DFT results

Ni(111)/w-Al$_{0.67}$Sc$_{0.33}$N(0001)/Ni(111) capacitor in short circuit, 8 cation monolayers, chemically ordered with zigzag rows of the minor cation, single-domain state, abrupt contacts to fcc Ni strained onto the film
functional: r²SCAN+rVV10
remark: not checked against measurements
out-of-plane polarisation at the film centre normalised to the bulk value: 101 %